Computed values

* interstitial H in amorphous In-Ga oxide (In:Ga = 1:5), 180-atom sample no. 1: HSE06 (relaxed in HSE06) + transition-state theory with r2SCAN prefactors (remark: a learned potential made the glass; the activation energy is too high, to judge by measurements) log10 of the diffusivity's Arrhenius prefactor in cm²/s (charge +1, 100 to 400 °C) -1.5
* interstitial H in amorphous In-Ga-Zn oxide (In:Ga:Zn = 2:1:1), 171-atom sample no. 6: DD-PBE0 + transition-state theory with r2SCAN prefactors (remark: a learned potential made the glass; the activation energy is too high, to judge by measurements) log10 of the diffusivity's Arrhenius prefactor in cm²/s (charge +1, 100 to 400 °C) -1.6
* H interstitial in amorphous In₂O₃, model 5 (180 atoms/cell): HSE06 + transition-state theory with r2SCAN prefactors (remark: a learned potential made the glass; the activation energy is too high, to judge by measurements) log10 of the diffusivity's Arrhenius prefactor in cm²/s (charge +1, 100 to 400 °C) -1.2
* an O vacancy in amorphous In-Zn oxide (In:Zn = 5:1), 174-atom sample no. 6: r2SCAN + transition-state theory (remark: a learned potential made the glass; not checked against measurements) log10 of the diffusivity's Arrhenius prefactor in cm²/s (charge +2, 100 to 400 °C) -0.9
* interstitial hydrogen in amorphous gallium zinc oxide (Ga:Zn = 1:2), model 1 (156 atoms/cell): HSE06 + transition-state theory with r2SCAN prefactors (remark: a learned potential made the glass; the activation energy is too high, to judge by measurements) log10 of the diffusivity's Arrhenius prefactor in cm²/s (charge +1, 100 to 400 °C) -1.7
* missing oxygen atom in amorphous In-Ga-Zn oxide with In, Ga and Zn in the atomic ratio 1:3:2, model 1 (168 atoms/cell): r2SCAN + transition-state theory (remark: a learned potential made the glass; not checked against measurements; corrected for the glass's own relaxation) log10 of the diffusivity's Arrhenius prefactor in cm²/s (charge +2, 100 to 400 °C) -1.9